Calculated properties

## tetragonal ZnRh5W4 (P4/mmm), (101) facet, film 5.4 angstroms in thickness
HSE06 hybrid DFT results
work function Φ: 4.21 eV

## Mg2CdZn2Te5 (I-4m2), Bi substituting for Mg, 1 in 6
HSE06 hybrid DFT results
remark: doubtful: the cells may differ in a second way, such as a distortion that only some of them made, so their differences needn't come from the stated change
calculated maximum bandgap in the neighbourhood of the Fermi energy: 0.828 eV
calculated energy gap between occupied and unoccupied states: 0.685 eV

## orthorhombic PdRb2P2 (Cmcm), neutral interstitial phosphorus (P_i), 30 atoms per supercell
HSE06 hybrid DFT results
calculated maximum bandgap in the neighbourhood of the Fermi energy: 1.041 eV
calculated energy gap between occupied and unoccupied states: 1.041 eV
net spin magnetisation per cell: 1 Bohr magnetons
maximum atom-resolved spin moment: 0.233 Bohr magnetons

## cubic AlCoIrHf (F-43m), neutral cobalt-on-hafnium antisite defect (CoHf), 32 atoms per supercell
r2SCAN meta-GGA results
average outward movement of the atoms coordinating the defect site: -0.120 Å
largest displacement of a host atom: 0.166 Å

## monoclinic AuKCl2 (C2/m), (100) facet, film 8.1 angstroms in thickness
DFT (PBEsol) results
calculated E_g (direct): 3.869 eV

## MoRu4Co (P-6m2), (11-20) surface, 8.1 Å film
vdW-DF2 results
work function Φ: 4.26 eV

## CrAsSe (Pca21), neutral Se-on-Cr antisite, 24-atom cell
HSE06 hybrid DFT results
calculated maximum bandgap in the neighbourhood of the Fermi energy: 0.816 eV
calculated energy gap between occupied and unoccupied states: 0.000 eV
net spin magnetisation per cell: 20 Bohr magnetons
maximum atom-resolved spin moment: 3.168 Bohr magnetons

## tetragonal Ga3In4Ba (P4/mmm)
HSE06 hybrid DFT results
density of states within about 0.4 eV of the Fermi energy: 0.289 states/eV per atom